## reaction Ir(hfac)(CO)2* → Ir(CO)2* + hfac* on Ir(111) precovered with 5.6 NH per nm², 1.61 nm² cell, hfac: hexafluoroacetylacetonate
RPBE//rev-vdW-DF2 results
remark: the layer rearranges into a lower form than its reference; the layer has a lower arrangement that the search missed; the barrier may be too high, as the path starts above the reactants' lowest state; counts from the reactant's rearranged layer; the top may be too high, as its layer is in a higher form than the reactant's; the search may have missed a lower arrangement of the layer
energy barrier for the surface reaction from the adsorbed initial state: 2.49 eV

## the reaction Mo((CH3)3CN)2(N(CH3)2)2* → Mo(CH3C(CH2)(CH3)N)((CH3)3CN)(N(CH3)2)2* + H* on Si-terminated Mo3Si(110)
RPBE//rev-vdW-DF2 results
remark: the reactant is unbound in this method, so this means little
energy barrier for the surface reaction from the adsorbed initial state: 1.43 eV

## I atom transfer from adsorbed AlI2 to the Al-terminated Ni2Al3(10-11) surface, leaving AlI*
optB88-vdW//rev-vdW-DF2 results
remark: the same calculation in rev-vdW-DF2 missed its lab check
energy barrier for the surface reaction from the adsorbed initial state: 0.16 eV

## dissociation of adsorbed (CH3)2NNH2 to adsorbed N(CH3)2 and NH2 on the Mo(110) surface with CH2CHCH2 preadsorbed at a coverage of 2.7 nm⁻², 1.12 nm² cell
optB88-vdW//rev-vdW-DF2 results
remark: the same calculation in rev-vdW-DF2 missed its lab check on clean surfaces' barriers; the layer rearranges into a higher form than its reference, and a lower one may exist
energy barrier for the surface reaction from the adsorbed initial state: 0.27 eV
TS energy shift, covered minus clean surface, gas-referenced: 0.69 eV